{"formula": "Si (Fd-3m) with Ge on 1.56% of the Si sites (7.7×10²⁰ cm⁻³)", "case": "periodic array of neutral dopants, at the undoped r2SCAN lattice, no spin-orbit coupling", "xc": "LAK on r2SCAN geometries", "remark": "not checked against measurements", "number of free charge carriers in the host bands per impurity atom": 0.00}
{"formula": "SiGe (F-43m) at a substitutional N doping level of 3.7×10²⁰ cm⁻³ (Ge-site dopant fraction x = 1.56%)", "case": "ordered alloy, periodic array of neutral dopants, at the undoped r2SCAN lattice, site symmetry 3m, no spin-orbit coupling", "xc": "r2SCAN", "remark": "not checked against measurements; one dopant per cell can't show mixed charge states", "number of free charge carriers in the host bands per impurity atom": 0.00}
{"formula": "cubic SiC (3C, F-43m) doped with 7.6×10²⁰ cm⁻³ Ge (1.56% of the C sites)", "case": "periodic array of neutral dopants, at the undoped r2SCAN lattice, no spin-orbit coupling", "xc": "LAK on r2SCAN geometries", "remark": "not checked against measurements", "number of free charge carriers in the host bands per impurity atom": 0.00}
{"formula": "InGaZnO4 (R3m) with Ca on 11.1% of the Zn sites (1.4×10²¹ cm⁻³)", "case": "crystal with Ga and Zn in separate layers, periodic array of neutral dopants, at the undoped r2SCAN lattice, no spin-orbit coupling", "xc": "LAK on r2SCAN geometries", "remark": "not checked against measurements", "number of free charge carriers in the host bands per impurity atom": 0.00}
{"formula": "ZnO (P63mc) at a doping level of 2.6×10²¹ cm⁻³ (6.25% substitution of Zn by Ge)", "case": "periodic array of neutral dopants, at the undoped r2SCAN lattice, no spin-orbit coupling", "xc": "HSE06 on r2SCAN geometries", "remark": "not checked against measurements; one dopant per cell can't show mixed charge states", "number of free charge carriers in the host bands per impurity atom": 0.00}
{"formula": "SiGe (F-43m) with C on 1.56% of the Si sites (3.7×10²⁰ cm⁻³)", "case": "ordered alloy, periodic array of neutral dopants, at the undoped r2SCAN lattice, no spin-orbit coupling", "xc": "r2SCAN", "remark": "not checked against measurements", "number of free charge carriers in the host bands per impurity atom": 0.00}
{"formula": "SnO2 (P42/mnm) with S on 3.12% of the O sites (1.7×10²¹ cm⁻³)", "case": "periodic array of neutral dopants, at the undoped r2SCAN lattice, site symmetry m, no spin-orbit coupling", "xc": "TASK on r2SCAN geometries", "remark": "not checked against measurements; another form is close in energy, and other methods may prefer it", "number of free charge carriers in the host bands per impurity atom": 0.00}
{"formula": "ZnO (P63mc) at a doping level of 1.2×10²¹ cm⁻³ (2.78% substitution of O by Se)", "case": "periodic array of neutral dopants, at the undoped r2SCAN lattice, no spin-orbit coupling", "xc": "HSE06 on r2SCAN geometries", "remark": "not checked against measurements", "number of free charge carriers in the host bands per impurity atom": 0.00, "computed undoped band-gap energy E_g0 [eV]": 2.514, "computed E_LUMO − E_HOMO of the doped cell over the sampled k-points [eV]": 2.143}